DFT results

Task: estimate the rev-vdW-DF2 result for the reaction WCl2* → WCl* + Cl* on Si-terminated tetragonal WSi2(112).
Answer: dTS(W-Cl), breaking bond 2.98 Å, magnitude of the TS imaginary frequency with the slab atoms held fixed 45 cm^-1, net adsorbate charge at the transition state from Bader analysis -0.71 e and zero-point vibrational energy correction to the forward reaction barrier -0.01 eV